[MACE-MPA-0 (machine-learned potential)] Ti2CO6 (space group C222) (remark: doubtful: the cell and its end members may not have kept one structure): energy of mixing ΔE_mix (reference states: TiO2 and CO2, both in space group P6222) = -89.26 meV atom⁻¹